Calculated properties

r2SCAN, with a whole hole run on cubic perovskite BaMoO3 (space group #221), element: O, hole: whole (remark: may be 1 to 2 eV off in a magnet with no gap) finished: first inflection point of the O K-edge with a full core hole = 530.0 eV, photon energy of the first O K-edge NEXAFS peak (FCH) = 530.6 eV, position of the most intense feature in the oxygen K-edge spectrum calculated with a full 1s hole = 535.5 eV